DFT results

ordered GeS₀.₅Se₀.₂₅Te₀.₂₅ (Cm, No. 8), at a pressure of 1.5 GPa by DFT (r2SCAN) (remark: without LO-TO splitting) => highest optical phonon frequency at Γ 274 cm-1
cubic dimagnesium stannide by PET-OMAD-S (machine-learned potential) => bulk modulus B 45 GPa [experiment: bulk modulus 41 GPa]
V₅Ge (vanadium germanide) (Cmmm, No. 65), at a pressure of 15 GPa by MACE-MPA-0 (machine-learned potential) => volume per atom 12.4 Å^3/atom
Co3NiMn4 (Im-3m) by mBEEF (remark: doubtful: it includes the strain energy of another functional's geometry) => ΔE_f -0.19 eV atom⁻¹